DFT results

According to r2SCAN meta-GGA, SrMn2As2 (I4/mmm) has an incompressibility of 51 GPa. At the r2SCAN+rVV10 level, the (0001) surface of Ca2AsCl (R-3m) shows an ionization energy of 4.2 eV.